Calculated properties

With DFT-r2SCAN, we obtain for the (112) twin boundary in m-HfO<sub>2</sub> (remark: a lower structure may exist) a radius of the largest interstitial hole, to the nearest nucleus of 2.23 Å. Calculations on the (102)[010] symmetrical tilt grain boundary in C11b MoSi<sub>2</sub> with DFT-r2SCAN (remark: a lower structure may exist) yield a radius of the largest interstitial hole, to the nearest nucleus of 2.15 Å. Calculations on the asymmetric 61.9° grain boundary (1 -5 5)/(-7 -1 1) (Σ17) in L12 Zr3Al with DFT-r2SCAN (remark: may depend on the cell's size) yield a radius of the largest interstitial hole, to the nearest nucleus of 2.53 Å. Calculations on the Σ15 (5-12)[11-2] symmetric tilt grain boundary in diamond-cubic C with DFT-r2SCAN (remark: a lower structure may exist) yield a radius of the largest interstitial hole, to the nearest nucleus of 1.84 Å.